Calculations on a Ga atom (bonded to 5 O; 3.71 Å from the defect) at interstitial H (charge -1; as H on metal; nearest metals Ga at 1.6 Å, Ga at 2.8 Å, Ga at 2.9 Å, Ga at 3.0 Å and Ga at 3.2 Å) in a-Ga2O3 with r2SCAN (remark: not checked against measurements; a learned potential made the glass; usually not the lowest form at this charge; without the cell's charged background, about 0.2 eV higher per unit of positive charge; with the core hole its sign may differ) yield an initial-state Ga 1s binding energy relative to the average for gallium in the defect-free film of 0.18 eV and a defect-induced initial-state shift in the Ga 1s binding energy of the same atom of 0.02 eV.
With r2SCAN, we obtain for a Ga atom (bonded to 6 O; 3.05 Å from the defect) at interstitial H (charge -1; as H on metal; nearest metals In at 1.8 Å, In at 1.8 Å, Ga at 2.7 Å, Ga at 3.1 Å and In at 3.2 Å) in amorphous InGaZnO4 (remark: not checked against measurements; a learned potential made the glass; usually not the lowest form at this charge; without the cell's charged background, about 0.2 eV higher per unit of positive charge; with the core hole its sign may differ) an initial-state Ga 1s binding energy relative to the average for gallium in the defect-free film of -0.40 eV and a defect-induced initial-state shift in the Ga 1s binding energy of the same atom of -0.13 eV.
With r2SCAN, we obtain for a Ga atom (bonded to 5 O; 3.97 Å from the defect) at an O vacancy (charge +2; the missing O was bonded to 2 In and 1 Zn; nearest metals In at 2.2 Å, In at 2.5 Å, Zn at 2.7 Å, Ga at 3.4 Å and Ga at 3.5 Å) in amorphous 1:3:2 indium-gallium-zinc oxide (remark: not checked against measurements; a learned potential made the glass; includes a lasting rearrangement of the glass; without the cell's charged background, about 0.2 eV higher per unit of positive charge; with the core hole its sign may differ) an initial-state Ga 1s binding energy relative to the average for gallium in the defect-free film of -0.20 eV and a defect-induced initial-state shift in the Ga 1s binding energy of the same atom of 0.06 eV.
Calculations on a Ga atom (bonded to 4 O; 3.14 Å from the defect) at an O vacancy holding two H (charge +2; as one H on metal and a hydroxyl; the missing O was bonded to 1 In, 2 Ga and 1 Zn; nearest metals Ga at 1.7 Å, Ga at 2.2 Å, In at 2.4 Å, Zn at 2.5 Å and Zn at 3.6 Å) in amorphous In-Ga-Zn oxide (In:Ga:Zn = 1:2:1) with r2SCAN (remark: not checked against measurements; a learned potential made the glass; without the cell's charged background, about 0.2 eV higher per unit of positive charge; with the core hole its sign may differ) yield an initial-state Ga 1s binding energy relative to the average for gallium in the defect-free film of -0.14 eV and a defect-induced initial-state shift in the Ga 1s binding energy of the same atom of 0.02 eV.